| crystal | symmetry | theory | result |
|---|---|---|---|
| TlBa2CuHgO5 | I4mm | r2SCAN+U | absolute value of the spin moment μS at the Cu site (SOC included) 0.48 Bohr magnetons |
| K2MgUS4 | P2/m | r2SCAN+rVV10 | absolute value of the spin moment μS at the U site (SOC included) 1.78 Bohr magnetons; net spin moment μS from a spin-orbit calculation 1.91 μB per formula unit |
| Cr2PdAu8 | Immm | DFT-r2SCAN | absolute value of the spin moment μS at the Cr site (SOC included) 3.64 Bohr magnetons |
| TiVPtZn | F-43m | DFT-r2SCAN | absolute value of the spin moment μS at the Ti site (SOC included) 0.27 Bohr magnetons; absolute value of the spin moment μS at the V site (SOC included) 2.28 Bohr magnetons; net spin moment μS from a spin-orbit calculation 3.00 μB per formula unit |
| Cs3US4 | P2/c | r2SCAN+rVV10 | absolute value of the spin moment μS at the U site (SOC included) 1.08 Bohr magnetons |
| Sc3In3UTe8 | R-3m | r2SCAN+rVV10 | absolute value of the spin moment μS at the U site (SOC included) 2.18 Bohr magnetons; net spin moment μS from a spin-orbit calculation 2.24 μB per formula unit |
| Li6CeU2N6 | P-3 | DFT-r2SCAN | absolute value of the spin moment μS at the Ce site (SOC included) 0.83 Bohr magnetons; absolute value of the spin moment μS at the U site (SOC included) 1.18 Bohr magnetons; net spin moment μS from a spin-orbit calculation 3.74 μB per formula unit |
| MnFe2Sn3 | Cmmm | DFT-r2SCAN | absolute value of the spin moment μS at the Mn site (SOC included) 3.22 Bohr magnetons; absolute value of the spin moment μS at the Fe site (SOC included) 2.50 Bohr magnetons; net spin moment μS from a spin-orbit calculation 7.43 μB per formula unit |
| CsCl-type YIr | - | DFT-r2SCAN | absolute value of the spin moment μS at the Ir site (SOC included) 0.18 Bohr magnetons |
| AmTiSi3O9 | P-6c2 | r2SCAN+U | absolute value of the spin moment μS at the Am site (SOC included) 6.01 Bohr magnetons; absolute value of the spin moment μS at the Ti site (SOC included) 0.29 Bohr magnetons; net spin moment μS from a spin-orbit calculation 6.86 μB per formula unit |
| Mn3B7O13I | F-43c | r2SCAN+U | absolute value of the spin moment μS at the Mn site (SOC included) 4.21 Bohr magnetons |
| Rb2TcI4Cl2 | C2/m | r2SCAN+rVV10 | absolute value of the spin moment μS at the Tc site (SOC included) 2.07 Bohr magnetons |
| AuCrO2 | R-3m | r2SCAN+U | absolute value of the spin moment μS at the Cr site (SOC included) 2.48 Bohr magnetons |
| AmBrF | P4/nmm | DFT-r2SCAN | absolute value of the spin moment μS at the Am site (SOC included) 6.15 Bohr magnetons |
| Zr2Ti2BiSb | I4mm | DFT-r2SCAN | absolute value of the spin moment μS at the Ti site (SOC included) 0.57 Bohr magnetons |
| BiScOsO6 | P-31c | DFT-r2SCAN | absolute value of the spin moment μS at the Os site (SOC included) 0.86 Bohr magnetons; net spin moment μS from a spin-orbit calculation 1.87 μB per formula unit |
| Cs2TaI2Cl4 | I4/mmm | r2SCAN+rVV10 | absolute value of the spin moment μS at the Ta site (SOC included) 0.54 Bohr magnetons; net spin moment μS from a spin-orbit calculation 0.98 μB per formula unit |
| RbPuSiSe4 | P-1 | r2SCAN+rVV10 | absolute value of the spin moment μS at the Pu site (SOC included) 4.68 Bohr magnetons; net spin moment μS from a spin-orbit calculation 4.85 μB per formula unit |
| ScPaMoO6 | P-31c | DFT-r2SCAN | absolute value of the spin moment μS at the Mo site (SOC included) 0.97 Bohr magnetons; net spin moment μS from a spin-orbit calculation 1.99 μB per formula unit |
| Heusler Co2TiSn | Fm-3m | DFT-r2SCAN | absolute value of the spin moment μS at the Co site (SOC included) 1.25 Bohr magnetons; absolute value of the spin moment μS at the Ti site (SOC included) 0.23 Bohr magnetons; net spin moment μS from a spin-orbit calculation 2.00 μB per formula unit |
| KAmNb4O12 | Amm2 | DFT-r2SCAN | absolute value of the spin moment μS at the Am site (SOC included) 5.35 Bohr magnetons; net spin moment μS from a spin-orbit calculation 5.83 μB per formula unit |
| Tl4VBr7 | C2/m | r2SCAN+U+rVV10 | absolute value of the spin moment μS at the V site (SOC included) 1.87 Bohr magnetons |
| In2PaBr4Cl2 | C2/m | r2SCAN+rVV10 | absolute value of the spin moment μS at the Pa site (SOC included) 0.85 Bohr magnetons; net spin moment μS from a spin-orbit calculation 0.94 μB per formula unit |
| NpGa4 | Imma | DFT-r2SCAN | absolute value of the spin moment μS at the Np site (SOC included) 3.47 Bohr magnetons |
| Tl2HgUI6 | P1 | r2SCAN+U | absolute value of the spin moment μS at the U site (SOC included) 1.94 Bohr magnetons; net spin moment μS from a spin-orbit calculation 1.92 μB per formula unit |
| Ba2PaNpO6 | Fm-3m | DFT-r2SCAN | absolute value of the spin moment μS at the Pa site (SOC included) 0.58 Bohr magnetons; absolute value of the spin moment μS at the Np site (SOC included) 2.51 Bohr magnetons; net spin moment μS from a spin-orbit calculation 3.81 μB per formula unit |
| Cs2Sr2IrO6 | C2/m | DFT-r2SCAN | absolute value of the spin moment μS at the Ir site (SOC included) 1.14 Bohr magnetons; absolute value of the spin moment μS at the O site (SOC included) 0.17 Bohr magnetons |
| Fe2SnCl8 | C2/m | r2SCAN+U+rVV10 | absolute value of the spin moment μS at the Fe site (SOC included) 3.84 Bohr magnetons; absolute value of the spin moment μS at the Cl site (SOC included) 0.14 Bohr magnetons |
| RhPt2 | I4/mmm | DFT-r2SCAN | absolute value of the spin moment μS at the Rh site (SOC included) 1.02 Bohr magnetons; absolute value of the spin moment μS at the Pt site (SOC included) 0.38 Bohr magnetons; net spin moment μS from a spin-orbit calculation 1.72 μB per formula unit |
| Li2PaPuCl8 | P-1 | r2SCAN+U | absolute value of the spin moment μS at the Pa site (SOC included) 1.15 Bohr magnetons; absolute value of the spin moment μS at the Pu site (SOC included) 5.02 Bohr magnetons; net spin moment μS from a spin-orbit calculation 6.77 μB per formula unit |
| CuNiPtO4 | Imma | r2SCAN+U | absolute value of the spin moment μS at the Cu site (SOC included) 0.47 Bohr magnetons; absolute value of the spin moment μS at the Ni site (SOC included) 1.57 Bohr magnetons; net spin moment μS from a spin-orbit calculation 1.01 μB per formula unit |
| Sc9HfAl2 | P4/mmm | DFT-r2SCAN | absolute value of the spin moment μS at the Hf site (SOC included) 0.20 Bohr magnetons |